DFT results

Within HSE06 on r2SCAN geometries, an O atom (bonded to 2 In and 1 Ga; 3.49 Å from the defect) at interstitial H (charge -1; as H on metal; nearest metals Ga at 1.7 Å, Ga at 2.2 Å, In at 2.3 Å, In at 2.9 Å and Ga at 3.1 Å) in amorphous indium-gallium oxide (1:1 In:Ga) (remark: such values missed their lab check; a learned potential made the glass; usually not the lowest form at this charge; includes a lasting rearrangement of the glass) is found to have a NQCC C_Q for ¹⁷O of 4.35 MHz.
Within DFT (r2SCAN), an O atom (bonded to 1 In, 1 Ga and 1 Zn; 1.66 Å from the defect) at interstitial H (charge -1; as a hydroxyl; nearest metals Zn at 2.3 Å, Ga at 2.5 Å, Zn at 2.8 Å, Ga at 2.9 Å and Ga at 3.2 Å) in am-InGaZnO4 (remark: such values missed their lab check; a learned potential made the glass; it may ionize in a larger cell; metals trap two of the electrons, and in HSE06 such forms are almost never as stable as charge +1; includes a lasting rearrangement of the glass) is found to have a NQCC C_Q for ¹⁷O of 3.16 MHz and a quadrupolar asymmetry parameter ηQ of 0.43.
An O atom (bonded to 2 In, 1 Ga and 1 Zn at 1.91 to 2.24 Å) (the higher in coupling of 2 such) in non-crystalline In–Ga–Zn oxide with [In]:[Ga]:[Zn] = 3:1:1 (defect-free, quenched sample 1) was studied in LAK on r2SCAN geometries (remark: such values missed their lab check; a learned potential made the glass), where its NQCC C_Q for ¹⁷O equals 2.75 MHz.
An O atom (bonded to 2 In and 2 Zn; 2.96 Å from the defect) at interstitial H (charge -1; as a hydroxyl; nearest metals Zn at 2.2 Å, Zn at 2.4 Å, In at 2.6 Å, In at 2.6 Å and In at 2.7 Å) in amorphous In-Zn oxide (In:Zn = 1:1) was studied in DFT (r2SCAN) (remark: such values missed their lab check; a learned potential made the glass; metals trap two of the electrons, and in HSE06 such forms are almost never as stable as charge +1; includes a lasting rearrangement of the glass), where its NQCC C_Q for ¹⁷O equals 2.33 MHz and its quadrupolar asymmetry parameter ηQ equals 0.55.
An O atom (bonded to 3 Zn; to 4 Zn without the defect; 2.82 Å from the defect) at an O vacancy holding one H (charge +1; as H on metal; the missing O was bonded to 4 Zn; nearest metals Zn at 1.8 Å, Zn at 1.8 Å, Zn at 2.4 Å, Zn at 2.9 Å and Zn at 3.1 Å) in amorphous In-Zn oxide (In:Zn = 1:5) was studied in LAK on r2SCAN geometries (remark: such values missed their lab check; a learned potential made the glass), where its NQCC C_Q for ¹⁷O equals -2.46 MHz.
Within DFT (r2SCAN), an O atom (bonded to 4 Ga; 3.31 Å from the defect) at an O vacancy holding one H (charge +1; as H on metal; the missing O was bonded to 3 Ga; nearest metals Ga at 1.8 Å, Ga at 1.9 Å, Ga at 2.4 Å, Ga at 3.3 Å and Ga at 3.6 Å) in amorphous Ga2O3 (remark: such values missed their lab check; a learned potential made the glass; the sign means little, as η is near 1) is found to have a NQCC C_Q for ¹⁷O of 2.66 MHz and a quadrupolar asymmetry parameter ηQ of 0.97.
An O atom (bonded to 1 Ga and 3 Zn; 2.83 Å from the defect) at interstitial H (charge -1; as H on metal; nearest metals Zn at 1.6 Å, Zn at 1.6 Å, In at 2.7 Å, Zn at 3.1 Å and Zn at 3.2 Å) in non-crystalline In–Ga–Zn oxide with [In]:[Ga]:[Zn] = 1:3:6 was studied in HSE06 on r2SCAN geometries (remark: such values missed their lab check; a learned potential made the glass; usually not the lowest form at this charge; includes a lasting rearrangement of the glass), where its NQCC C_Q for ¹⁷O equals -0.79 MHz.
Within LAK on r2SCAN geometries, an O atom (bonded to 3 In and 1 Zn; 1.74 Å from the defect) at interstitial H (charge -1; as a hydroxyl; nearest metals Zn at 2.4 Å, Zn at 2.5 Å, In at 2.6 Å, In at 2.6 Å and In at 2.8 Å) in amorphous indium-zinc oxide (1:2 In:Zn) (remark: such values missed their lab check; a learned potential made the glass; it may ionize in a larger cell; metals trap two of the electrons, and in HSE06 such forms are almost never as stable as charge +1; includes a lasting rearrangement of the glass) is found to have a NQCC C_Q for ¹⁷O of 2.48 MHz.
Within DFT (r2SCAN), an O atom (bonded to 1 Ga and 3 Zn at 1.85 to 2.10 Å) (the lower in coupling of 2 such) in amorphous In-Ga-Zn oxide (In:Ga:Zn = 1:1:4) (defect-free, quenched sample 1) (remark: such values missed their lab check; a learned potential made the glass) is found to have a NQCC C_Q for ¹⁷O of -1.94 MHz and a quadrupolar asymmetry parameter ηQ of 0.57.
An O atom (bonded to 1 In, 2 Ga and 1 Zn at 1.88 to 2.37 Å) in non-crystalline In–Ga–Zn oxide with [In]:[Ga]:[Zn] = 1:3:2 (defect-free, quenched sample 5) was studied in LAK on r2SCAN geometries (remark: such values missed their lab check; a learned potential made the glass), where its NQCC C_Q for ¹⁷O equals 3.62 MHz.
Within DFT (r2SCAN), an O atom (bonded to 1 In, 1 Ga and 1 Zn; 3.79 Å from the defect) at interstitial H (charge +1; as a hydroxyl; nearest metals In at 2.5 Å, In at 2.6 Å, Zn at 2.7 Å, In at 2.8 Å and Zn at 2.8 Å) in non-crystalline In–Ga–Zn oxide with [In]:[Ga]:[Zn] = 1:1:2 (remark: such values missed their lab check; a learned potential made the glass) is found to have a NQCC C_Q for ¹⁷O of 5.21 MHz and a quadrupolar asymmetry parameter ηQ of 0.58.
An O atom (bonded to 2 In and 1 Ga at 1.85 to 2.12 Å) in non-crystalline In–Ga–Zn oxide with [In]:[Ga]:[Zn] = 4:1:1 (defect-free, quenched sample 3) was studied in r2SCAN with semicore states (remark: such values missed their lab check; a learned potential made the glass), where its NQCC C_Q for ¹⁷O equals 5.27 MHz.
An O atom (neighbours Ga at 1.81 Å (which has 4 O), Zn at 1.97 Å (4 O), Zn at 2.00 Å (4 O); 2.54 Å from the defect) at interstitial H (charge -1; as H on metal; nearest metals Ga at 1.5 Å, Zn at 2.2 Å, Zn at 2.3 Å, Zn at 2.9 Å and Zn at 3.4 Å) in amorphous gallium-zinc oxide (1:2 Ga:Zn) was studied in LAK on r2SCAN geometries (remark: such values missed their lab check; a learned potential made the glass; usually not the lowest form at this charge), where its NQCC C_Q for ¹⁷O equals -3.99 MHz and its quadrupolar asymmetry parameter ηQ equals 0.78.
An O atom (bonded to 3 Ga; to 3 Ga and 1 Zn without the defect; 2.51 Å from the defect) at an O vacancy holding one H (charge -1; as H on metal; the missing O was bonded to 3 Ga; nearest metals Ga at 1.3 Å, Ga at 2.0 Å, Ga at 2.4 Å, Ga at 3.0 Å and Ga at 3.5 Å) in amorphous Ga-Zn oxide (Ga:Zn = 5:1) was studied in DFT (r2SCAN) (remark: such values missed their lab check; a learned potential made the glass; metals trap two of the electrons, and in HSE06 such forms are almost never as stable as charge +1), where its NQCC C_Q for ¹⁷O equals 5.18 MHz and its quadrupolar asymmetry parameter ηQ equals 0.35.
An O atom (bonded to 2 In, 1 Ga and 1 Zn at 1.96 to 2.41 Å) in non-crystalline In–Ga–Zn oxide with [In]:[Ga]:[Zn] = 2:1:3 (defect-free, quenched sample 1) was studied in LAK on r2SCAN geometries (remark: such values missed their lab check; a learned potential made the glass; the sign means little, as η is near 1), where its NQCC C_Q for ¹⁷O equals 1.56 MHz.
Within HSE06 on r2SCAN geometries, an O atom (bonded to 1 In, 1 Ga and 2 Zn; 2.94 Å from the defect) at an O vacancy holding one H (charge +1; as H on metal; the missing O was bonded to 1 In and 2 Ga; nearest metals Ga at 2.1 Å, Ga at 2.4 Å, In at 2.7 Å, Zn at 3.2 Å and Zn at 3.2 Å) in non-crystalline In–Ga–Zn oxide with [In]:[Ga]:[Zn] = 2:1:2 (remark: such values missed their lab check; a learned potential made the glass) is found to have a NQCC C_Q for ¹⁷O of 3.70 MHz.
Within LAK on r2SCAN geometries, an O atom (bonded to 3 Ga; to 2 Ga without the defect; 3.29 Å from the defect) at an O vacancy (charge +2; the missing O was bonded to 2 In and 2 Ga; nearest metals In at 2.1 Å, Ga at 2.4 Å, Ga at 2.5 Å, In at 2.5 Å and Ga at 3.6 Å) in amorphous indium-gallium oxide (1:2 In:Ga) (remark: such values missed their lab check; a learned potential made the glass) is found to have a NQCC C_Q for ¹⁷O of 5.01 MHz.
Within r2SCAN with semicore states, an O atom (bonded to 3 In at 2.01 to 2.10 Å) in am-In2O3 (defect-free, quenched sample 1) (remark: such values missed their lab check; a learned potential made the glass) is found to have a NQCC C_Q for ¹⁷O of 6.38 MHz.
An O atom (bonded to 1 In and 3 Zn; 3.56 Å from the defect) at interstitial H (charge -1; as a hydroxyl; nearest metals Zn at 2.3 Å, Ga at 2.3 Å, Zn at 2.6 Å, Zn at 2.7 Å and In at 2.7 Å) in non-crystalline In–Ga–Zn oxide with [In]:[Ga]:[Zn] = 4:2:3 was studied in HSE06 on r2SCAN geometries (remark: such values missed their lab check; a learned potential made the glass; metals trap two of the electrons, and in HSE06 such forms are almost never as stable as charge +1), where its NQCC C_Q for ¹⁷O equals -1.22 MHz.
An O atom (bonded to 1 In and 3 Ga at 1.95 to 2.19 Å) in amorphous indium-gallium oxide (1:5 In:Ga) (defect-free, quenched sample 1) was studied in DFT (r2SCAN) (remark: such values missed their lab check; a learned potential made the glass), where its NQCC C_Q for ¹⁷O equals 1.91 MHz and its quadrupolar asymmetry parameter ηQ equals 0.46.
Within HSE06 on r2SCAN geometries, an O atom (bonded to 1 In and 3 Zn at 1.95 to 2.11 Å) in amorphous indium-zinc oxide (1:3 In:Zn) (defect-free, quenched sample 4) (remark: such values missed their lab check; a learned potential made the glass) is found to have a NQCC C_Q for ¹⁷O of -1.73 MHz.
Within LAK on r2SCAN geometries, an O atom (bonded to 1 In and 2 Zn; 3.61 Å from the defect) at interstitial H (charge -1; as a hydroxyl; nearest metals Zn at 2.4 Å, Zn at 2.4 Å, Zn at 2.5 Å, In at 2.8 Å and In at 2.9 Å) in non-crystalline In–Ga–Zn oxide with [In]:[Ga]:[Zn] = 3:1:2 (remark: such values missed their lab check; a learned potential made the glass; metals trap two of the electrons, and in HSE06 such forms are almost never as stable as charge +1) is found to have a NQCC C_Q for ¹⁷O of 2.48 MHz.
Within DFT (r2SCAN), an O atom (bonded to 1 In and 3 Ga; 2.83 Å from the defect) at an O vacancy (charge +2; the missing O was bonded to 2 Ga and 1 Zn; nearest metals Zn at 2.0 Å, Ga at 2.2 Å, Ga at 2.3 Å, Ga at 2.5 Å and Ga at 3.3 Å) in amorphous In-Ga-Zn oxide (In:Ga:Zn = 2:1:1) (remark: such values missed their lab check; a learned potential made the glass; the sign means little, as η is near 1) is found to have a NQCC C_Q for ¹⁷O of -2.81 MHz and a quadrupolar asymmetry parameter ηQ of 0.92.
Within HSE06 on r2SCAN geometries, an O atom (bonded to 4 In; to 3 In without the defect; 3.33 Å from the defect) at an O vacancy (charge +2; the missing O was bonded to 3 In and 1 Ga; nearest metals In at 2.4 Å, In at 2.4 Å, In at 2.7 Å, Ga at 3.0 Å and Ga at 3.5 Å) in amorphous indium-gallium oxide (3:1 In:Ga) (remark: such values missed their lab check; a learned potential made the glass; includes a lasting rearrangement of the glass; the sign means little, as η is near 1) is found to have a NQCC C_Q for ¹⁷O of -2.91 MHz.